DFT results

α-cristobalite SiO₂(101) with single silanols (one OH per surface Si) at 4.9 per nm², reaction O-Si(nPr)(OMe)2* + H2O → O-Si(OH)(OMe)2* + C3H8 (co-reactant's ligand exchange; following O-H* + Si(nPr)(OMe)3 → O-Si(nPr)(OMe)2* + MeOH; the grafted Si is bonded to one O of the surface), 1.63 nm² simulation cell by transition-state theory on ωB97M-V//r2SCAN+rVV10 with a CCSD(T) cluster correction (remark: r2SCAN+rVV10 missed its lab check on barriers; a higher saddle may lie on the way) -> log10 of the surface reaction rate constant in s⁻¹, starting from the adsorbed state, at 300 °C -9.1, log10 of the surface reaction rate constant in s⁻¹, starting from the adsorbed state, at 400 °C -5.9
otherwise adsorbate-free Si₀.₅Ge₀.₅(001) 2×1 surface, epitaxially strained to Si (−2.0%), reaction SiH2* → SiH* + H* (decomposition of an adsorbed fragment; the group's H moves to a surface Ge atom that is bonded to its site) bridging neighbouring atoms of two dimers in one row (Si and Si), 2.36 nm² simulation cell by transition-state theory on r2SCAN+rVV10 (remark: this method missed its lab check on barriers; one random arrangement of the alloy; the reference surface relaxed to a lower form) -> log k (base 10, s⁻¹), 400 °C 4.9, log k (base 10, s⁻¹), 600 °C 6.8, log k (base 10, s⁻¹), 800 °C 8.0, log k (base 10, s⁻¹), 1000 °C 8.8
Si(001)-(2×1):H at an in-plane strain of −3.0%, reaction H* + H* → H2(g) (recombinative desorption; both atoms leave one Si atom) with both atoms from the first of two neighbouring top atoms that aren't dimerised (SiH-H and SiH-H), 2.22 nm² simulation cell by transition-state theory on r2SCAN+rVV10 (remark: this method missed its lab check on barriers) -> log k (base 10, s⁻¹), 400 °C -0.6, log k (base 10, s⁻¹), 600 °C 3.0, log k (base 10, s⁻¹), 800 °C 5.2, log k (base 10, s⁻¹), 1000 °C 6.8